Computed values

Q: What does EAM (force field) give for TiW in Pm-3m (uniaxial [111] strain of -1.2%)?
A: The lowest optical phonon at the zone centre (negative if imaginary) is 248.3 cm⁻¹.

Task: estimate the MACE-MPA-0 (machine-learned potential) result for TiNbWN3 in Pm.
Answer: lowest optical phonon at the zone centre (negative if imaginary) 107.0 cm⁻¹

Task: estimate the SevenNet-l3i5+D3(BJ) (machine-learned potential) result for Cs2CdZnO3 in Pc.
Answer: lowest optical phonon at the zone centre (negative if imaginary) 45.62 cm⁻¹

Q: What does Stillinger-Weber (force field) give for ordered ZnSe$_{0.5}$Te$_{0.5}$ in P3m1?
A: The lowest optical phonon at the zone centre (negative if imaginary) is 76.21 cm⁻¹.

Q: What does AM05 give for BaSr$_2$Nb$_3$O$_9$ in P-3m1?
A: The lowest optical phonon at the zone centre (negative if imaginary) is 92.70 cm⁻¹.

Task: estimate the DFT-PBEsol result for Hf$_2$WC$_3$ in I4/mmm.
Answer: lowest optical phonon at the zone centre (negative if imaginary) 129.3 cm⁻¹

Task: estimate the AM05 result for TaNiSi in F-43m.
Answer: lowest optical phonon at the zone centre (negative if imaginary) 242.5 cm⁻¹

Q: What does DFT-PBEsol give for HfZrN in Cmmm (uniaxial [010] strain of -1%)?
A: The lowest optical phonon at the zone centre (negative if imaginary) is 31.76 cm⁻¹.

Task: estimate the DFT-r2SCAN result for Y$_3$InN$_4$ in R-3m.
Answer: lowest optical phonon at the zone centre (negative if imaginary) 86.84 cm⁻¹

Q: What does MACE-MPA-0 (machine-learned potential) give for HfSn$_3$Se$_8$ in R-3m?
A: The lowest optical phonon at the zone centre (negative if imaginary) is 40.35 cm⁻¹.

Task: estimate the DFT-PBEsol result for HfZr3O8 in I-42m (at 3 GPa).
Answer: lowest optical phonon at the zone centre (negative if imaginary) 96.39 cm⁻¹

Q: What does SevenNet-0 (machine-learned potential) give for Zr$_3$Cu$_4$Pb$_2$ in P-62m?
A: The lowest optical phonon at the zone centre (negative if imaginary) is -48.80 cm⁻¹.

Q: What does PET-OMat-S (machine-learned potential) give for Fe$_2$CoPd$_2$ in I4mm?
A: The lowest optical phonon at the zone centre (negative if imaginary) is 87.68 cm⁻¹.

Task: estimate the DFT-PBE result for PbCuO$_2$ in P4/mmm.
Answer: lowest optical phonon at the zone centre (negative if imaginary) -78.58 cm⁻¹

Q: What does PET-OMat-S+D3(BJ) (machine-learned potential) give for InGaSSe in P-6m2 (-3% uniaxial strain along [1-100])?
A: The lowest optical phonon at the zone centre (negative if imaginary) is 17.13 cm⁻¹.

Task: estimate the MACE-MPA-0 (machine-learned potential) result for Sn2SrCaNb4O12 in I4/mmm.
Answer: lowest optical phonon at the zone centre (negative if imaginary) -130.0 cm⁻¹

Q: What does DFT-PBEsol give for ordered Ge$_{0.75}$Si$_{0.25}$ in P-4m2 (ε$_{biax}$ = -3% in the (100) plane, all other strains zero)?
A: The lowest optical phonon at the zone centre (negative if imaginary) is 65.03 cm⁻¹.

Q: What does DFT-PBEsol give for a 2D sheet of WSSe (in-plane ε$_{xx}$ = ε$_{yy}$ = -2%)?
A: The lowest optical phonon at the zone centre (negative if imaginary) is 204.0 cm⁻¹.

Task: estimate the DFT-PBEsol result for w-BN in P63mc (+1% uniaxial strain along [11-20]).
Answer: lowest optical phonon at the zone centre (negative if imaginary) 466.7 cm⁻¹ and mean electronic relative permittivity 4.650
In the lab, unstrained BN (zincblende, F-43m) shows an electronic permittivity of 4.46 (300 K).

Q: What does optB88-vdW give for TiSi (titanium monosilicide) in Cmmm?
A: The lowest optical phonon at the zone centre (negative if imaginary) is 99.72 cm⁻¹.

Q: What does SevenNet-l3i5 (machine-learned potential) give for CoAuCu2Zn4 in Pmmm?
A: The lowest optical phonon at the zone centre (negative if imaginary) is 76.13 cm⁻¹.

Q: What does DFT-PBEsol give for CuAgCl$_2$ in P4/mmm?
A: The lowest optical phonon at the zone centre (negative if imaginary) is -89.30 cm⁻¹.

Q: What does PET-MAD-S 1.6+D3(BJ) (machine-learned potential) give for SnPtS$_4$ in C2/m?
A: The lowest optical phonon at the zone centre (negative if imaginary) is 97.31 cm⁻¹.

Q: What does DFT-PBE give for ZnO in F-43m (+1% biaxial strain in the (111) plane)?
A: The lowest optical phonon at the zone centre (negative if imaginary) is 352.0 cm⁻¹.